First-principles data

the reaction Ir(chd)* + O* → Ir* + cyclo[CH(O)CHCH2CH2CHCH]* on Ir(100), chd: 1,3-cyclohexadiene
functional: rev-vdW-DF2
remark: the saddle is only one stage's, and another may be higher; DFT didn't follow the whole path
Ir-C bond length in the transition state (breaking bond): 3.27 angstrom
C···O distance in the TS geometry (bond making): 1.45 angstrom
TS imaginary mode frequency with a frozen slab (absolute value): 58 cm-1
Bader charge on the adsorbate in the transition state (net): -0.54 e
ZPE correction to the forward barrier: 0.00 eV